formula	system	method	remark	reaction energy with the products still adsorbed, referenced to the separated reactants [eV]
a-HfO$_2$ with a surface OH coverage of 6.7 per nm²	reaction [C4H9S]* + ZnEt2 → Et* + [C4H9S]ZnEt (ZnEt2 = diethylzinc) at a full inhibitor layer of butanethiol (bound by BuSH + OH* → C4H9S* + H2O; 3.3 per nm²), 1.19 nm² supercell	rev-vdW-DF2//r2SCAN+rVV10	not checked against measurements; in the adsorbed product the ligand only bridges to the surface; one patch of a glass that a learned potential made	0.14